Calculated properties

[r2SCAN-D4//ωB97X-D3(BJ)] intermediate complex in the ligand exchange Hf(CH3O)2(CH3)2 + Al(CH3)3 → Hf(CH3O)(CH3)3 + Al(CH3O)(CH3)2 in the gas phase, singlet, with both the old and the new bonds (remark: not checked against measurements): H(298 K) − ΣH(free reactants, 298 K) = -108.7 kJ/mol